With MS2, we obtain for K3Cu3Th2S7 (Cmcm) a ΔEf of -1.37 eV per atom.
Calculations on tetragonal spinel LiNbO4Zn with HSE06+D3 yield a ΔEf of -2.35 eV per atom.